CaLaIr4As4 (calcium lanthanum iridium arsenide) (space group P4/mmm), +3% biaxial strain in the (001) plane / PBEsol / density of states within about 0.2 eV of the Fermi level: 0.612 states/eV per atom / energy relative to the unstrained cell: 20.62 meV/atom / mean in-plane stress, positive in tension: 5.853 GPa
Fe2AlGe (iron aluminum germanide) (space group Fmm2), spins alternating (001) planes / BEEF-vdW / density of states within about 0.4 eV of the Fermi level: 0.898 states/eV per atom / largest spin moment on one atom: 0.097 μB
MgHg5Te6 (magnesium mercury telluride) (space group P3m1), +1.5% uniaxial strain along [11-20], other dimensions held / PBEsol / energy relative to the unstrained cell: 1.336 meV/atom / uniaxial stress, positive in tension: 0.849 GPa
RbCdBiBr6 (rubidium cadmium bismuth bromide) (space group P312), on the lattice of CsCdBiBr6 / HSE06 / elastic constant C33: 7.23 GPa / elastic constant C44: 2.33 GPa / Poisson's ratio (Hill average): 0.301 / longitudinal speed of sound in a polycrystal: 1.801 km/s / transverse speed of sound in a polycrystal: 0.961 km/s / elastic Debye temperature: 91.63 K
ordered SnZn0.5Cd0.5Te2 (space group P3m1), +2% biaxial strain in the (0001) plane / sX-LDA / computed band gap: 0.40 eV
intermetallic Ag2Pb3 (space group P6_3/mmc) / LDA / density of states within about 0.2 eV of the Fermi level: 0.464 states/eV per atom
AsOF (space group P2_1), -1% biaxial strain in the (010) plane / PBEsol+D3(BJ) / computed smallest direct gap: 4.300 eV
MnZn (space group P4/mmm) / TPSS / density of states within about 0.2 eV of the Fermi level: 0.706 states/eV per atom / mean Fermi velocity: 3.914 10⁵ m/s / spin polarisation near the Fermi level: -46.10 % / largest spin moment on one atom: 2.878 μB; vs measured: Mn0.50Zn0.50 (alloy, β1, CsCl type, Pm-3m): ordered moment 3.4 μB (for Mn, canted, total Mn moment, neutron diffraction)
ordered In0.75Al0.25P (space group R-3m), -1.5% uniaxial strain along [0001] / LDA / density of states within about 0.2 eV of the Fermi level: 0.483 states/eV per atom
SnP4S7 (space group P-3m1) / r2SCAN+rVV10 / computed band gap: 0.00 eV
TaAs2 (space group C2/m), -3% uniaxial strain along [010] / SOGGA / volume: 17.2 Å³/atom
Li6PO5I (space group F-43m), +1% biaxial strain in the (001) plane / DD-PBE0 / computed band gap: 8.13 eV